Task: estimate the B3LYP-D4/C-PCM result for the first transition state in the aqueous cleavage of the Si-C bond of Si(OH)3-CH3 (a cluster model of a low-k organosilicate) by water (6 further explicit waters, in pure water, dissociative path; at this point: Si-C breaks and 3 H transfers).
Answer: Si-C distance (bond to the leaving group) 2.028 Å and magnitude of the imaginary frequency 1048 cm-1

Q: What does RPBE//rev-vdW-DF2 give for Nb(CH3)3Cl2* → Nb(CH3)3Cl* + Cl* on Si-terminated NbSi2(10-12) with 13.7 Si/nm² preadsorbed (cell cross-section 1.53 nm^2) (remark: an adsorbed state may be short-lived; a ligand has nearly left the adsorbed molecule; the layer has a lower arrangement that the search missed; the barrier may be too high, as the path starts above the reactants' lowest state; the reactant is unbound in this method, so this means little)?
A: The activation barrier from the adsorbed reactant is 1.07 eV.